## triclinic C3S8 (P-1, No. 2)
HSEsol results
calculated electronic band gap: 2.43 eV

## rhombohedral SrLa2RuO6 (R-3, No. 148)
HSE12 results
calculated electronic band gap: 2.77 eV

## cubic Cs2NaSbBr6 (Fm-3m, No. 225)
DFT-HSE06 results
calculated electronic band gap: 3.21 eV

## monoclinic C2H10N2OS3W (P21/c, No. 14)
DFT (LDA) results
calculated electronic band gap: 2.50 eV

## triclinic Ag3AuSb4Te4 (P1, No. 1), P1 configuration
DFT-PBEsol results
calculated electronic band gap: 0.00 eV

## Al5WCo4 (P4/mmm)
HISS results
calculated electronic band gap: 0.00 eV

## triclinic C2F6Hg2O6S2 (P-1, No. 2), 1.5 GPa
HSE06+D3 results
calculated electronic band gap: 4.88 eV

## tetragonal LaMnNP (P4/nmm, No. 129), AFM, alternating (110) planes
DFT-HSE06 results
calculated electronic band gap: 0.00 eV

## KYFeCl6 (P312)
DFT-r2SCAN results
calculated electronic band gap: 0.84 eV

## monoclinic Cd4SSe2Te (P2/m, No. 10)
DFT-HSE06 results
calculated electronic band gap: 0.00 eV

## tetragonal AlHf2NbO8 (I-4m2, No. 119), (001) in-plane biaxial strain of -2.4%
DFT-HSE06 results
calculated electronic band gap: 4.03 eV

## monoclinic C4H7I2NS2 (Cc, No. 9), +2.4% [010] uniaxial strain, lateral dimensions fixed
DSH+SOC results
calculated electronic band gap: 4.09 eV